Calculated properties

The (010) surface of MgCd3S2Se2 in Cm (10.5 Å film) was studied in PET-MAD-S 1.6 (machine-learned potential), where its surface energy equals 0.45 J/m².
Within DFT (PBEsol), hR3-CaSi2(11-20) (7.6 Å thick layer) is found to have a surface energy of 1.20 J/m².
Within PET-OMAD-S (machine-learned potential), MoW in Cmmm is found to have a volume of 15.5 Å³ per atom.
Within DFT (PBE), Al3GaN2As2 in Cmm2 is found to have a density of states within about 0.4 eV of the Fermi level of 0.157 states/eV per atom.